Q: What does HSE06 with spin–orbit coupling give for the Ge/ZnxCd1−xS (x = 0.4375) heterojunction (substrate: Ge(110))?
A: The valence-band edge of Ge above that of Zn0.4375Cd0.5625S is 2.055 eV, the calculated band gap of Ge is 0.716 eV and the calculated band gap of Zn0.4375Cd0.5625S is 2.505 eV.

Task: estimate the r²SCAN+rVV10 with HSE06 band edges result for tetragonal Mo5Si3(110) on top of cubic C(110) (remark: this method failed a lab check: a barrier's change between two metals on one substrate).
Answer: Schottky barrier to the conduction band 4.20 eV and Schottky barrier to the valence band 1.10 eV

Task: estimate the r²SCAN+rVV10 with HSE06 band edges result for a film of Sb(0001) on LiNbO3(11−20) (lithium niobate structure).
Answer: Schottky barrier to the conduction band 1.25 eV

Q: What does r²SCAN+rVV10 with HSE06 band edges give for tetragonal AgInS2(110)/tetragonal AlInP2(100) [zincblende (110)], fit 3 (remark: this method missed its lab check)?
A: The valence-band edge of AgInS2 above that of AlInP2 is -0.28 eV and the conduction-band edge of AgInS2 above that of AlInP2 is -1.02 eV.

Task: estimate the dielectric-dependent PBE0 result for the interface between LaScO3 and 4H-SiC (remark: a learned potential made the glass).
Answer: calculated insulator bandgap Eg 5.455 eV

Task: estimate the r²SCAN+rVV10 result for a cubic YB12(110)/SiC(110) [F-43m] stack.
Answer: shortest nearest-neighbor distance across the interface 1.62 Å and dipole potential step across the interface 0.60 eV

Q: What does DFT-r2SCAN give for the SiO2–Os3Au interface (remark: a learned potential made the glass)?
A: The eWF is 4.532 eV, the workfunction of the detached gate metal is 4.765 eV and the work of separation with slabs frozen at the interface geometry is 0.248 J m-2.

Task: estimate the DFT-r2SCAN result for LaPt2 deposited on GaAs(001).
Answer: energy per unit interface area 0.04 J m-2